First-principles data

At the optPBE-vdW level, C₁₂H₄F₄At₂O₂ [P1̄, triclinic] shows a volume of 14 Å³ per atom.

According to SCAN+rVV10, AgCuBi [I4/mmm] has a volume of 20 Å³ per atom.